1. intermetallic VMnAl in I4mm: HISS mean density of states in a window of roughly ±0.2 eV centred on EF 0.514 states/eV per atom, average Fermi velocity 4.541 10⁵ m/s, Voigt–Reuss–Hill shear modulus 140.8 GPa, Young's modulus E in the Hill approximation 341.7 GPa, C11 393.1 GPa, C12 128.9 GPa
2. intermetallic TiRh₇ in Fm-3m, +3% biaxial strain in the (001) plane, other dimensions held: LDA mean density of states in a window of roughly ±0.2 eV centred on EF 0.933 states/eV per atom, energy relative to the unstrained structure 45.94 meV/atom, average in-plane stress (tensile positive) 17.19 GPa
3. Al₂Ga₂N₃Sb in Cmm2: LDA mean density of states in a window of roughly ±0.2 eV centred on EF 0.310 states/eV per atom
4. nickel aluminum germanide (NiAlGe) in F-43m: PBEsol mean density of states in a window of roughly ±0.2 eV centred on EF 0.342 states/eV per atom, average Fermi velocity 8.937 10⁵ m/s, free-carrier plasma energy averaged over all directions 7.215 eV, directionally averaged resistivity–mean free path product 8.910 10⁻¹⁶ Ω m²